Calculated properties

the reaction Al(C2H5)Cl* → AlCl* + C2H5* on Al-terminated Al3Ti(110); rev-vdW-DF2 (remark: this method missed its lab check; the top lies below the separated reactants or products); activation barrier from the adsorbed reactant: 0.40 eV
CH$_{3}$CH$_{2}$OH(ads) → CH$_{3}$CH$_{2}$O(ads) + H(ads) on Ir(111) at a F precoverage of 11.6 nm⁻², surface cell area 1.03 nm²; rev-vdW-DF2 (remark: this method missed its lab check on clean surfaces' barriers); activation barrier from the adsorbed reactant: 1.56 eV; reverse activation barrier from the separately adsorbed products: 0.85 eV; energy of the transition state less that on the clean surface, both relative to the gas: -0.52 eV
NbOI$_{2}$-type NbOCl$_{2}$ monolayer, at +4% strain along the metal-oxygen chain axis with the other axis held, relaxed from a polar start; DFT (PBEsol) (remark: not checked against measurements); lattice constant along the metal-oxygen chain axis: 4.023 Å; lattice constant along the halogen-bridged axis: 6.650 Å; thickness between its outer atomic planes: 3.84 Å; metal dimerization (long minus short metal-metal distance across the halogen bridges): 0.787 Å; in-plane 2D polarization: 242 pC/m; effective charge of a metal atom over its polar displacement: 8.6 e
La:HfO$_{2}$ in the antipolar Pbca phase, 12.5 cation% La, with compensating V_O on 3.12% of O sites, fully relaxed Hf$_{28}$La$_{4}$O$_{62}$ supercell, one special quasi-random structure; HSE06 on r2SCAN+rVV10 geometries (remark: not checked against measurements); calculated band gap (counting any defect levels): 5.48 eV
gas-phase reaction BMe2(nPr) → BHMe2 + propene; CCSD(T)//ωB97M-V (remark: the same calculation in ωB97M-V missed its lab check); activation enthalpy at 298 K (one step): 131.4 kJ/mol
atomic F adsorbed on Mo/N-terminated β-Mo2N(001); detailed balance with unit sticking on rev-vdW-DF2 (remark: this method missed its lab check on binding energies); log10 of the desorption rate constant in s⁻¹ (200 °C): -41.8; log10 of the desorption rate constant in s⁻¹ (300 °C): -32.0; log10 of the desorption rate constant in s⁻¹ (400 °C): -25.1
elementary step HCl* + O* → OH* + Cl* on NiSi$_{2}$(111) with Si termination; r2SCAN+rVV10//rev-vdW-DF2 (remark: not checked against measurements); reaction energy (each species adsorbed separately): -2.48 eV
1-methoxy-2-methyl-2-propanol adsorbed on hydroxylated α-Al2O3(0001), with 15.3 bridging OH per nm², coverage 0.73 per nm², intact; rev-vdW-DF2//r2SCAN+rVV10 (remark: not checked against measurements); adsorption energy (negative if bound): -0.96 eV
amorphous InGaZnO4 of low density (5.53 g/cm³), In atom (neighbours O at 2.09, 2.13, 2.18, 2.18, 2.19 and 2.19 Å; nearest metal Zn at 2.96 Å; 4.18 Å from the defect) at interstitial H (charge 0; as H on metal; nearest metals Zn at 1.7 Å, Zn at 1.8 Å, Ga at 2.6 Å, Ga at 3.3 Å and Zn at 3.3 Å); DFT (r2SCAN) (remark: a learned potential made the glass; this method's Ga and In couplings were 30 to 70% too small in two measured radicals; the isotropic part lacks core polarization; this form is never the stable one in HSE06); isotropic ¹¹⁵In hyperfine coupling: -85.0 MHz; principal ¹¹⁵In hyperfine value (smallest in size): -73.0 MHz; principal ¹¹⁵In hyperfine value (middle in size): -89.0 MHz; principal ¹¹⁵In hyperfine value (largest in size): -92.9 MHz
ScAl7N8 (Cm), Co on Al's site, an ordered alloy, on the 2a site with 4 N neighbours at a mean 1.91 Å; r2SCAN with HSE06 band edges (remark: such peaks were too low in GaN; this method missed its lab check on levels); emission peak if radiative (electron capture at charge 0): 2.30 eV
F on O's site in amorphous In-Ga-Zn oxide (In:Ga:Zn = 5:1:3), at an O site originally bonded to Zn at 2.06 Å, In at 2.09 Å, In at 2.12 Å, In at 2.46 Å; hybrid DFT (HSE06) (remark: a learned potential made the glass; not checked against measurements; one site in one model; in a larger cell the conduction band may take its electrons); transition level below conduction band (+1/-1): -0.92 eV
monoclinic ordered In$_{0.125}$Al$_{0.875}$N (No. 8), Ir dopant on an Al site (IrAl), ordered alloy, Wyckoff position 4b, coordinated by 4 N at an average distance of 1.90 Å; r2SCAN with HSE06 band edges (remark: spin-orbit coupling matters here, and is left out; less sure for a partly filled d or f shell; the host's gap may be too narrow); transition level above valence band (-1/-2): 3.88 eV; transition level below conduction band (-1/-2): 0.65 eV
clean monoclinic HfO$_{2}$($\bar{1}$11), ordered monolayer of the thiol C2H6S (R-SH → RS* + H*, R = ethyl, H* on a surface anion), packing density 2.29 molecules/nm², 1 per supercell; BEEF-vdW on rev-vdW-DF2 geometries (remark: this kind of calculation missed its lab check; such changes were mostly too negative); change in work function on coating (the step in the vacuum level, with no band bending): -0.71 eV
wurtzite gallium(III) nitride (No. 186), F-vacancy pair (F$_{\mathrm{i}}$–Vac$_{\mathrm{Ga}}$), charge +1, spin 3/2, about C3v symmetry, nucleus: Ga with 4 N at 1.93 to 1.94 Å, 1.93 Å from the atom with the most spin, mean of 3 alike; hybrid DFT (HSE06) (remark: a state with opposed spins is lower; the ground state is unsure); quadrupole coupling eQVzz/h of ⁶⁹Ga: 11.2 MHz; field-gradient asymmetry η: 0.07; net spin on the atom (in its Voronoi cell): -0.001 electrons; net s spin on the atom (in its PAW sphere): -0.006 electrons; net p spin on the atom (in its PAW sphere): -0.010 electrons; net d spin on the atom (in its PAW sphere): 0.011 electrons
one Na atom on free-standing monolayer 1H-WSe2 with two Se vacancies, one in each face and as close as they can be; RPBE on r2SCAN+rVV10 geometries (remark: not checked against measurements); barrier to pass through the sheet from where it lands: 5.29 eV
In-Ga-Zn oxide (amorphous, 1:4:1 metal atomic ratio), Ga atom (bonded to 6 O; to 5 O without the defect; 3.87 Å from the defect) at an O vacancy holding one H (charge -1; as H on metal; the missing O was bonded to 1 In and 2 Ga; nearest metals Ga at 1.7 Å, In at 1.8 Å, Ga at 2.3 Å, Ga at 3.2 Å and Ga at 3.3 Å); LAK on r2SCAN geometries (remark: such values missed their lab check; a learned potential made the glass; metals trap two of the electrons, and in HSE06 such forms are almost never as stable as charge +1; the sign means little, as η is near 1); quadrupole coupling C_Q of ⁷¹Ga: -13.0 MHz
the reaction WOCl* → WO* + Cl* on Si-terminated tetragonal WSi2(112); r2SCAN+rVV10//rev-vdW-DF2 (remark: this method puts whole depositions too far uphill); reaction energy (each species adsorbed separately): 0.19 eV
interstitial H in amorphous In-Ga oxide (In:Ga = 1:2), 180-atom sample no. 6; DFT (r2SCAN) (remark: a learned potential made the glass; not checked against measurements); mean energy over all O sites, relative to the most stable form found (charge +1): 0.80 eV; standard deviation of the energy over all O sites (charge +1): 0.35 eV
parallel bilayer of CdI2-type PbCl2 on InSe midway between AbbA BcA and AbbA CaB stacking, anion positions in capital letters, lowest plane first, strained to remove the lattice mismatch; optB86b-vdW (remark: not checked against measurements); electrostatic potential step (vacuum above minus below): 56.4 mV
P21/c monoclinic phase of ZrO$_{2}$ with La dopants on 6.25% of cation sites and Mo co-dopants on 3.12%, fully relaxed Zr$_{29}$La$_{2}$MoO$_{64}$ supercell, one special quasi-random structure; DFT (LDA); mean static permittivity (at fixed strain): 21.0; lowest principal static permittivity (at fixed strain): 16.8; middle principal static permittivity (at fixed strain): 21.9; highest principal static permittivity (at fixed strain): 24.1
In-Ga-Zn oxide (amorphous, 1:2:1 metal atomic ratio), O atom (bonded to 2 In and 2 Ga; 3.45 Å from the defect) at an O vacancy holding one H (charge -1; as H on metal; the missing O was bonded to 1 In, 2 Ga and 1 Zn; nearest metals Ga at 1.8 Å, In at 2.0 Å, In at 2.2 Å, Zn at 2.5 Å and In at 3.2 Å); HSE06 on r2SCAN geometries (remark: such values missed their lab check; a learned potential made the glass; the structure isn't a minimum in HSE06; metals trap two of the electrons, and in HSE06 such forms are almost never as stable as charge +1); quadrupole coupling C_Q of ¹⁷O: 3.72 MHz
reaction GeO(OH)$_{2}$(g) + e⁻ → GeO(OH)⁺(g) + OH⁻(g) + e⁻; r2SCAN-D4//ωB97X-D3(BJ) (remark: not checked against measurements); thermochemical threshold energy at 0 K: 11.55 eV
clean W(110), F atom (bonded to 2 W of the surface; one of 2 alike) of reacted XeF2 (split into Xe (on W) and 2 × F (on W)), adsorbate coverage of 0.88 per nm²; r2SCAN ΔSCF on r2SCAN+rVV10 geometries (remark: its lab check passed, but had no case like this; other products may be lower); core-level F 1s binding energy (from the Fermi level, calibrated to one measured line): 684.38 eV
Ge dangling bond back-bonded to two Ge and one O near the Al$_{2}$O$_{3}$/Ge(001) interface, 0.8 Å below the upper Al$_{2}$O$_{3}$/Ge(001) interface (interface 1), in the Ge; HISS (remark: one site in one model; shallow levels aren't counted); stable charge with the Fermi level at the VBM of Ge: 0.00 e; stable charge with the Fermi level at the CBM of Ge: -1 e